Calculated properties

crystal; space group; case; method; remark; V/N [A^3/atom]
AgAs2CuO4; P1; -; r2SCAN; -; 16.0
O6Pb2ScTa; I4/m; at 6 gigapascals; PET-OMAD-S (machine-learned potential); -; 12.7
chalcopyrite AuInSe2; -; -; PBEsol; -; 27.1
LaNi; Cmcm; biaxial ε∥ = +1%, (001) plane; PBEsol; -; 21.8
IrSnTe4; P2/m; -; LDA; -; 26.4
CrN4RuV2; P3m1; -; r2SCAN; -; 8.7
CSSc2; R-3m; -; r2SCAN-L; -; 15.2
FeMnTi2; P4/mmm; P4/mmm ordering, 67% unlike pairs; r2SCAN; doubtful; 13.0